Simulation summary

formula & symmetry & method & remark & energy of mixing ΔE_mix (reference states: ScGaAl₂O₆ and InGaAl₂O₆, both in space group Pm) [meV atom⁻¹] \\
\hline
monoclinic ScInGa₂Al₄O₁₂ & Pm & HSEsol & doubtful: it includes the strain energy of another functional's geometry & 0.258 \\